Simulation summary

low-density a-InGaZnO4 (ρ = 5.24 g/cm³), Zn atom (bonded to 4 O at 1.95 to 1.98 Å), non-defective cell, melt-quench realization 8 / r2SCAN (remark: such values missed their lab check; a learned potential made the glass) / quadrupole coupling C_Q of ⁶⁷Zn: 16.6 MHz / field-gradient asymmetry η: 0.74